Simulation summary

Compound	Symmetry	Method	ΔE_f [eV per atom]
KFeF₄ (potassium iron fluoride)	Cmc2₁, No. 36	GGA-PBE	-2.46